Computed values

r2SCAN run on orthorhombic VCoGe [Pnma], (101)-oriented surface finished: surface energy = 1.99 J m-2
r2SCAN run on TaRhGa [P63/mmc], (10-13) surface finished: surface energy = 2.03 J m-2
r2SCAN run on monoclinic Sc6SeS5 [C2/m], (131)-oriented surface finished: surface energy = 0.62 J m-2
r2SCAN run on rhombohedral ordered MnFe2Ge0.5Si0.5 [R-3m], (11-20)-oriented surface finished: surface energy = 1.88 J m-2
r2SCAN run on Ag16MnGe7O24 [P1], (100) surface finished: surface energy = 0.74 J m-2
r2SCAN run on skutterudite LaRu4Sb12, (110)-oriented surface finished: surface energy = 1.05 J m-2
r2SCAN run on Sr2InTaO6 [I4/m], (100) surface finished: surface energy = 1.32 J m-2
r2SCAN+rVV10 run on orthorhombic KSn3Te4 [Cmmm], (110)-oriented surface finished: surface energy = 0.32 J m-2